| Crystal | Space group | Theory | Remark | ΔE_f [eV atom⁻¹] |
|---|---|---|---|---|
| Pb2CdSnTe4 | R3m, #160 | SCAN | doubtful: it includes the strain energy of another functional's geometry | -0.33 |